{"formula": "ScAuGaAl₄ intermetallic", "sg": "P4/mmm, no. 123", "xc": "DFT (r2SCAN)", "ab-plane electron-phonon resistivity at 300 K [micro-ohm cm]": 20.65, "phonon-induced electrical resistivity in the c direction at 300 K [micro-ohm cm]": 35.61, "electron-phonon mass enhancement parameter λ": 0.565, "electron MFP at 300 K [nm]": 7.298}
{"formula": "IrCu intermetallic", "sg": "P4/nmm, no. 129", "xc": "DFT (r2SCAN)", "ab-plane electron-phonon resistivity at 300 K [micro-ohm cm]": 15.25, "phonon-induced electrical resistivity in the c direction at 300 K [micro-ohm cm]": 14.35, "electron-phonon mass enhancement parameter λ": 0.315, "electron MFP at 300 K [nm]": 8.345}
{"formula": "Sc3Cu3SiGe2", "sg": "P-62m", "xc": "DFT (r2SCAN)", "remark": "doubtful", "ab-plane electron-phonon resistivity at 300 K [micro-ohm cm]": 63.18, "phonon-induced electrical resistivity in the c direction at 300 K [micro-ohm cm]": 23.42, "electron-phonon mass enhancement parameter λ": 0.110, "electron MFP at 300 K [nm]": 14.33}
{"formula": "YIr intermetallic", "sg": "P6₃/mmc, no. 194", "xc": "DFT (PBEsol)", "ab-plane electron-phonon resistivity at 300 K [micro-ohm cm]": 82.95, "phonon-induced electrical resistivity in the c direction at 300 K [micro-ohm cm]": 25.73, "electron-phonon mass enhancement parameter λ": 0.933, "electron MFP at 300 K [nm]": 2.943}
{"formula": "LuRuSn intermetallic", "sg": "P4/nmm, no. 129", "xc": "DFT (r2SCAN)", "ab-plane electron-phonon resistivity at 300 K [micro-ohm cm]": 27.79, "phonon-induced electrical resistivity in the c direction at 300 K [micro-ohm cm]": 50.16, "electron-phonon mass enhancement parameter λ": 0.346, "electron MFP at 300 K [nm]": 5.914}
{"formula": "TaTiSi₂As₂", "sg": "P4mm, no. 99", "xc": "DFT (r2SCAN)", "ab-plane electron-phonon resistivity at 300 K [micro-ohm cm]": 18.50, "phonon-induced electrical resistivity in the c direction at 300 K [micro-ohm cm]": 83.44, "electron-phonon mass enhancement parameter λ": 0.358, "electron MFP at 300 K [nm]": 9.453}
{"formula": "NiCuAl₂ intermetallic", "sg": "R3m, no. 160", "xc": "DFT (r2SCAN)", "ab-plane electron-phonon resistivity at 300 K [micro-ohm cm]": 11.21, "phonon-induced electrical resistivity in the c direction at 300 K [micro-ohm cm]": 5.722, "electron-phonon mass enhancement parameter λ": 0.256, "electron MFP at 300 K [nm]": 15.53}
{"formula": "PtRh₂ intermetallic", "sg": "P-3m1, no. 164", "xc": "DFT (r2SCAN)", "ab-plane electron-phonon resistivity at 300 K [micro-ohm cm]": 7.162, "phonon-induced electrical resistivity in the c direction at 300 K [micro-ohm cm]": 9.016, "electron-phonon mass enhancement parameter λ": 0.470, "electron MFP at 300 K [nm]": 5.584}